CdHg<sub>5</sub>Se<sub>3</sub>S<sub>3</sub> (#6) by DFT (r2SCAN) (remark: doubtful: it includes the strain energy of another functional's geometry) => energy of mixing from CdHg5S6 and CdHg5Se6 in the Pm structure 5.094 meV/atom